DFT results

With LDA, we obtain for Tl3AsSe3 (R3m) a calculated largest Eg near the Fermi energy of 0.642 eV and a calculated energy separation between the highest filled and lowest empty states of 0.642 eV. In experiments on it, the band gap is 1.3 eV.
With LDA, we obtain for Ba2Sr6Ca (C2/m) (remark: doubtful: it includes the strain energy of another functional's geometry) a formation energy per atom of 0.17 eV atom⁻¹.